Simulation summary

HSE03 predicts that a SrAu₂SnS₄(010) slab (I222) (19.0-Å-thick slab) has an ionization potential (IP) of 5.85 eV.